| formula | space group | system | method | remark | principal component of A(¹⁷O) with the smallest absolute value [MHz] | intermediate-magnitude principal value of the ¹⁷O hyperfine tensor [MHz] | ¹⁷O A-tensor eigenvalue of largest magnitude [MHz] | core spin-polarisation contribution to A$_{iso}$(¹⁷O) [MHz] |
|---|---|---|---|---|---|---|---|---|
| anatase TiO2 | I41/amd | Cu on Ti's site, charge +1, spin 2, about Cs symmetry, nucleus: O with 3 Ti at 1.90 to 2.04 Å, 3.87 Å from the atom with the most spin, mean of 2 alike | HSE06 | a lower, rearranged state exists | -0.61 | -1.28 | -7.00 | 1.89 |
| α-aluminum oxide | R-3c | vacancy on the O sublattice, charge -1, spin 1/2, about C1 symmetry, nucleus: O with 4 Al at 1.84 to 2.04 Å, 2.04 Å from the atom with the most spin | HSE06 | this charge is never the stable one | -45.0 | -45.1 | -62.0 | 3.71 |
| low quartz (silica) | - | Ir on the Si site, charge +2, spin 1/2, about C2 symmetry, nucleus: O with 2 Si at 1.58 to 1.63 Å, 3.89 Å from the atom with the most spin, mean of 2 alike | HSE06 | - | 0.68 | 0.75 | -2.00 | 0.64 |
| monoclinic ZrO2 | P21/c | C on O's site next to a vacancy of O, charge -1, spin 1/2, on the O site with 4 Zr at a mean 2.21 Å and the O site with 3 Zr at a mean 2.09 Å, about C1 symmetry, nucleus: O with 3 Zr at 2.05 to 2.16 Å, 3.6 Å from the atom with the most spin | HSE06 | - | -6.28 | -6.39 | -13.3 | 1.63 |
| monoclinic hafnia | - | defect pair of Sn on the Hf site and a vacancy on the O sublattice, charge -1, spin 1/2, on the O site with 3 Hf at a mean 2.08 Å, about C1 symmetry, nucleus: O with 3 Hf at 2.08 to 2.14 Å, 2.89 Å from the atom with the most spin | HSE06 | - | -15.9 | -16.0 | -23.2 | 1.49 |
| disilicon dinitride oxide | Cmc2$_1$ | defect pair of B on the Si site and a vacancy on the O sublattice, charge 0, spin 1/2, about C1 symmetry, nucleus: O with 2 Si at 1.62 Å, 3.71 Å from the atom with the most spin | HSE06 | - | -4.08 | -4.19 | -5.24 | 0.14 |
| hafnon (hafnium silicate) | - | oxygen divacancy, charge +1, spin 1/2, about C2v symmetry, nucleus: O with 1 Si at 1.63 Å and 2 Hf at 2.03 to 2.28 Å, 5.48 Å from the atom with the most spin, mean of 2 alike | HSE06 | - | -5.79 | -5.88 | -7.31 | 0.18 |
| bixbyite In2O3 | Ia-3 | Ge on In's site next to interstitial F, charge +1, spin 1/2, on the In site with 6 O at a mean 2.18 Å, about C1 symmetry, nucleus: O with 1 Ge at 2.00 Å and 3 In at 2.21 to 2.28 Å, 2.38 Å from the atom with the most spin | HSE06 | a lower, rearranged state exists | -4.07 | -4.37 | -73.6 | 19.7 |
| monoclinic gallium(III) oxide | - | defect pair of Al on the Ga site and an O self-interstitial, charge -1, spin 1/2, on the Ga site with 6 O at a mean 2.00 Å, about C1 symmetry, nucleus: O with 3 Ga at 1.87 to 1.93 Å and 1 O at 2.13 Å, 2.13 Å from the atom with the most spin | HSE06 | this charge is never the stable one | -20.4 | -20.8 | -109 | 24.7 |
| α-quartz germania | - | B on the Ge site, charge +1, spin 1, about C1 symmetry, nucleus: O with 1 B at 1.56 Å and 1 Ge at 1.90 Å, with the most spin | HSE06 | a lower, rearranged state exists | 36.4 | 38.2 | -156 | 56.2 |
| IGZO | P2/m | defect pair of Li on the Zn site and N on the O site, Ga and Zn ordered in rows, charge -1, spin 1/2, on the O site with 2 Ga and 2 Zn at a mean 2.03 Å, about Cs symmetry, nucleus: O with 2 Ga at 1.85 to 2.09 Å, 1 Zn at 1.95 Å and 1 Li at 1.99 Å, 2.78 Å from the atom with the most spin, mean of 2 alike | HSE06 | - | -7.92 | -8.14 | -21.5 | 3.29 |